{"compound": "ZrCp(NMe2)3 adsorbed on bare Cu(111)", "system": "coverage 0.67 per nm², intact", "method": "r2SCAN+rVV10", "length of the shortest adsorbate-to-surface N-Cu bond [Å]": 2.18, "largest adsorption-induced change in Zr-N bond length [Å]": 0.092, "largest adsorption-induced change in Zr-C bond length [Å]": 0.048, "largest adsorption-induced change in C-N bond length [Å]": 0.021}